At the DFT-HSE06 level, Taᵢ in α-Al₂O₃ (space group R3̄c, #167) (spin magnetic moments of 1 and 0 μB in charge states +4 and +3, respectively) (remark: the same atoms are lower as another defect; an unsure charge correction) shows a mass-weighted displacement ΔQ between the charge states (+4/+3) of 4.40 amu^½ Å and a largest displacement of an atom between the charge states (+4/+3) of 0.77 Å.